Simulation summary

Zr5AgIn4 (#123) was studied in r2SCAN, where its formation energy from the elements equals -0.35 eV per atom.
Within r²SCAN+rVV10, Y8PdTe4Se3 (#166) is found to have a formation energy from the elements of -1.67 eV per atom.
Within r²SCAN+rVV10, C16H10N4O5 (#15) is found to have a formation energy from the elements of -0.25 eV per atom.
KRhRuCl6 (#149) was studied in r²SCAN+rVV10, where its formation energy from the elements equals -1.13 eV per atom.
C18H14N2O3 (P-1) was studied in r²SCAN+rVV10, where its formation energy from the elements equals -0.12 eV per atom.
HfTa2Ga2 (P4/mbm) was studied in r2SCAN, where its formation energy from the elements equals -0.38 eV per atom.
Within r2SCAN, Cs2Ga2Sb2O7 (P-3m1) is found to have a formation energy from the elements of -1.85 eV per atom.
Within r²SCAN+rVV10, Y6CoBi2 (Imm2) is found to have a formation energy from the elements of -0.56 eV per atom.
Within r²SCAN+rVV10, Y2As (#62) is found to have a formation energy from the elements of -1.14 eV per atom.
SnAs3Te6 (P21/m) was studied in r²SCAN+rVV10, where its formation energy from the elements equals -0.03 eV per atom.
Rb2GeCl2F4 (#12) was studied in r2SCAN, where its formation energy from the elements equals -2.49 eV per atom.
Within r²SCAN+U, CdCr2(P2O7)2 (#2) is found to have a formation energy from the elements of -2.40 eV per atom.